{"formula": "MnPtGa", "sg": "P63/mmc", "case": "neutral Ga vacancy, 36-atom cell", "xc": "PBEsol", "remark": "doubtful", "total spin moment per cell [Bohr magnetons]": 41.56}
{"formula": "Mg₂ZnCuO₄", "sg": "Pm", "xc": "PBEsol", "net magnetization [μB/atom]": 0.1}
{"formula": "CuAl₂", "sg": "Cmmm", "case": "(010) slab, film thickness 17.4 Å", "xc": "LDA", "average DOS within approximately ±0.2 eV of the Fermi level [states/eV per atom]": 0.340}
{"formula": "TiMo₂CrB₄", "sg": "Amm2", "case": "V_Mo[0] center, 24-site supercell", "xc": "AM05", "average DOS within approximately ±0.4 eV of the Fermi level [states/eV per atom]": 0.472}
{"formula": "Hf₃ZrN₄", "sg": "Pm3̄m", "xc": "PBEsol", "E_form [eV per atom]": -2.0}
{"formula": "AgCrZrSe₄", "sg": "P2/m", "case": "Mg_Cr center, 1 out of 4", "xc": "PBE", "unit cell dimension a [Å]": 6.463, "lattice parameter b [Å]": 3.773, "unit cell dimension c [Å]": 6.773, "mean dopant–neighbour distance over the 6 closest atoms [Å]": 2.755, "atomic volume change ΔΩ/Ω0 [%]": 0.106}
{"formula": "Ga₃AlN₄", "sg": "P3m1", "case": "V_Ga[0] center (site 3 of 3), 32-site supercell", "xc": "LDA", "mean outward displacement of first-shell atoms from the defect site [Å]": 0.173, "maximum host-atom displacement [Å]": 0.198}
{"formula": "ScGaO3", "sg": "Cm", "case": "neutral Ga vacancy (6-fold site), 30-atom cell", "xc": "PBE", "total spin moment per cell [Bohr magnetons]": 3, "maximum local spin moment [Bohr magnetons]": 0.574}
{"formula": "InGaNAs", "sg": "P3m1", "case": "V_As[0] center, 36-atom host supercell, chemical potentials taken from the elemental phases", "xc": "MACE-MPA-0 (machine-learned potential)", "formation energy E_f [eV]": 1.9}
{"formula": "TiPt2S2Se4", "case": "sheet", "xc": "rSCAN", "remark": "doubtful: it includes the strain energy of another functional's geometry", "E_form [eV per atom]": -0.7}
{"formula": "PtNiSi", "sg": "I4̄m2", "xc": "PET-OMat-S (machine-learned potential)", "lowest zone-center optical phonon frequency (negative if imaginary) [cm-1]": 196.8}
{"formula": "TiSnS₄", "sg": "P2/m", "case": "S_Sn[0] center, 24-site supercell", "xc": "PBE+D3(BJ)", "average DOS within approximately ±0.4 eV of the Fermi level [states/eV per atom]": 0.127}
{"formula": "CdCoBr₄", "case": "freestanding sheet", "xc": "PBE", "maximum local spin moment [Bohr magnetons]": 2.468}
{"formula": "InBAl₈As₆Sb₄", "sg": "Pm", "xc": "PBE", "remark": "doubtful: it includes the strain energy of another functional's geometry", "E_form [eV per atom]": -0.2}
{"formula": "NaBiTe₂", "sg": "R3̄m", "case": "(112̄0) slab, film thickness 4.5 Å", "xc": "AM05", "ionization potential [eV]": 4.8}
{"formula": "Sc6InAlC2", "sg": "P4/mmm", "case": "Ti substituting for Sc (site 3 of 3), 1 in 18", "xc": "PBEsol", "remark": "doubtful: the average over energy may be far from the value at the Fermi level itself, and can even change the other way", "average DOS within approximately ±0.4 eV of the Fermi level [states/eV per atom]": 0.336}